First-principles data

When NiCr₃(SO₄)₆ (R3) is calculated with r2SCAN+U, the local magnetic moment on Ni is -1.75 μB.

When BaRhPtSn₂ (P4/nmm) is calculated with DFT (r2SCAN), the local magnetic moment on Rh is 0.11 μB.